Within HSE06, GeAs4Se8 [F-43m] is found to have a calculated band gap of 0.9 eV.

A (010) slab of Tl4SI2 [Pbam] was studied in r2SCAN+rVV10, where its surface energy equals 0.2 J/m2.

Within r2SCAN, LaRuSi [P4/nmm] is found to have a magnetic moment of 0.0 μB/atom.

Measurements on As2Te3 (C2/m) find a density of 6.25 g/cm³ (monoclinic) and a cohesive energy of 2.64 eV per atom (heats of formation). α-As2Te3 [C2/m] was studied in r2SCAN+rVV10, where its density equals 6.03 g/cm³, its energy above competing phases equals -8 meV/atom and its cohesive energy equals 2.72 eV/atom.